DFT results

Ag2ZnHgAs2S6 in P1 was studied in DFT (LDA), where its formation energy equals -0.33 eV per atom. the barium zirconium vanadium sulfide Ba2ZrVS6 in P-3m1, No. 164 (biaxially strained by -0.75% in the (11-20) plane) was studied in DFT (PBE), where its D(E) averaged from about 0.2 eV below to about 0.2 eV above E_F equals 0.342 states/eV per atom, its spin polarization near the Fermi level equals 54.20 %, its highest spin moment of any atom equals 0.453 Bohr magnetons, its strain energy per atom equals 0.775 meV atom⁻¹ and its ⟨σ_∥⟩ (tension positive) equals -0.653 GPa. Within DFT (r2SCAN), the iridium palladium silicide IrPdSi2 in Pmn21, No. 31 is found to have a maximum first-shell bond length around iridium of 2.985 Å. A 2D slab of ScSbSeTe2 (keeping the AsSbSeTe2 lattice) was studied in MACE-MPA-0 (machine-learned potential), where its minimum optical phonon frequency ω_min at the Γ point (imaginary modes negative) equals 36.22 cm-1.